Simulation summary

Cu6Cr2O8BrCl in P4mm was studied in PET-OMat-S (machine-learned potential), where its lowest zone-center optical phonon frequency (negative if imaginary) equals -55.21 cm^-1. lithium aluminum selenide (LiAlSe2) in R-3m was studied in PBE+D3(BJ), where its lowest zone-center optical phonon frequency (negative if imaginary) equals 110.9 cm^-1. cubic lanthana in Ia-3 was studied in r2SCAN, where its lowest zone-center optical phonon frequency (negative if imaginary) equals 75.56 cm^-1, its mean high-frequency relative permittivity equals 3.991, its static refractive index n(0) averaged over directions equals 1.998 and its ne − no equals 0.000. In experiments on La2O3 (P-3m1), the electronic permittivity is 4 (refractive index squared) and the refractive index is 1.89 (at 2000 nm). MnGeO4 in Cmmm was studied in SevenNet-l3i5 (machine-learned potential) (remark: not the ground state), where its lowest zone-center optical phonon frequency (negative if imaginary) equals 135.2 cm^-1. ordered CdSe0.25Te0.75 in P3m1 ((0001) plane strained biaxially by +2%) was studied in bond-order (force field), where its lowest zone-center optical phonon frequency (negative if imaginary) equals 34.36 cm^-1. Within PET-OMat-S (machine-learned potential), Nb3Pt3SnGeSi2 in Pm (remark: doubtful: it relaxed to a cell whose proportions differ from the given one's by over 8%) is found to have a lowest zone-center optical phonon frequency (negative if imaginary) of 68.31 cm^-1. Within PBE, ordered Mg0.5Cd0.5Se in R3m ((10-10) plane strained biaxially by +1%) is found to have a lowest zone-center optical phonon frequency (negative if imaginary) of 45.03 cm^-1. TaIrCoNi in Pmmm was studied in PBEsol, where its lowest zone-center optical phonon frequency (negative if imaginary) equals 126.7 cm^-1. Within PBE+D3, ZnSiN2 in R3m is found to have a lowest zone-center optical phonon frequency (negative if imaginary) of 166.0 cm^-1. Within PBEsol, nickel(II) sulfide (NiS) in P42/mmc is found to have a lowest zone-center optical phonon frequency (negative if imaginary) of 147.9 cm^-1. α-hafnium was studied in PBE, where its lowest zone-center optical phonon frequency (negative if imaginary) equals 82.53 cm^-1. ZnHfO3 in R3c was studied in SevenNet-l3i5 (machine-learned potential), where its lowest zone-center optical phonon frequency (negative if imaginary) equals 44.33 cm^-1. Within PBE+D3(BJ), tantalum nickel sulfide (Ta2NiS5) in Cmcm ((010) plane strained biaxially by -0.5%) is found to have a lowest zone-center optical phonon frequency (negative if imaginary) of 41.03 cm^-1. AlBN2 in Cm ((100) plane strained biaxially by -1.6%) was studied in PBEsol, where its lowest zone-center optical phonon frequency (negative if imaginary) equals 235.2 cm^-1 and its mean high-frequency relative permittivity equals 4.938. Within PBE+D3(BJ), HfTiS4 in P2/m is found to have a lowest zone-center optical phonon frequency (negative if imaginary) of 53.68 cm^-1. stumpflite (PtSb) was studied in PBE, where its lowest zone-center optical phonon frequency (negative if imaginary) equals 51.72 cm^-1.